## beta′-MoO$_{3}$ in P2$_{1}$/c
r2SCAN+U results
ρ$_{calc}$: 4.47 g cm⁻³
signed distance to the hull of all other phases (positive above): -37 meV per atom
measured: MoO3 (molybdite, orthorhombic, Pnma): density 4.692 g/cm³ (294 K)